First-principles data

We ran r²SCAN on a neutral O vacancy in KBiO3 in R-3 and found that its change of the net moment by a vacancy is 0.00 μB.

We ran RPBE on the (130) face of Nb3GeN in Cmcm and found that its adsorption energy of whole N2 in RPBE is -0.30 eV.

When Na2Sn2Se3 in P-3m1 is calculated with r2SCAN+rVV10, the density is 4.66 g/cm³, the energy above competing phases is 176 meV/atom and the cohesive energy is 3.13 eV/atom.

When Al2O3: α-Al2O3 with 1 Hf added, and 1 Al and 2 O removed, in charge state +1, structure 455f3f is calculated with PBEsol, the energy from the start is -0.01 eV.

We ran r²SCAN on NaCaVO4 in Cmcm and found that its electron self-trapping energy is 0.87 eV and its depth of the self-trapped electron's level is 1.99 eV.

We ran r2SCAN+rVV10 on KH4F5 in Cmcm and found that its volume is 12.3 Å³/atom.

We ran r²SCAN on Ti2MoSb2 in I4/mmm and found that its calculated band gap is 0.00 eV.

When NaVO2(OH)2 in P212121 is calculated with r²SCAN, the density is 2.65 g/cm³, the energy above competing phases is 52 meV/atom and the cohesive energy is 4.63 eV/atom.